* MnN$_{2}$O$_{2}$ (space group P$\bar{3}$m1): rev-vdW-DF2 (remark: doubtful) hole mass (harmonic mean over directions) 6.126 m_e
* C9H8BrNO2 (space group P-1), at 6 GPa: rVV10 hole mass (harmonic mean over directions) 0.782 m_e
* Fe$_{2}$Te$_{3}$O$_{12}$ (space group P2$_{1}$/c): r2SCAN meta-GGA (remark: not the ground state; doubtful) hole mass (harmonic mean over directions) 2.080 m_e
* C$_{10}$H$_{10}$Br$_{2}$CdN$_{6}$O$_{2}$ (space group P$\bar{1}$), on the lattice of C10H10Cl2CdN6O2: vdW-DF2 (remark: doubtful) hole mass (harmonic mean over directions) 1.651 m_e